First-principles data

[r²SCAN+D3(BJ)-ATM] trigonal Ga4Al4TeSe7 in #156, +2% uniaxial strain along [11-20]: volume = 26 Å³ per atom